DFT results

Formula	Case	Method	Remark	V_rel [Å3]	Strain derivative of the formation energy under tensile biaxial strain in the (111) plane [meV/%]	Slope of defect formation energy vs. axial tensile strain, uniaxial stress in the [100] direction [meV/%]
fcc Cu	point defect Ti_Cu	GGA-PBEsol	this method missed its lab check	4.8	-65	-9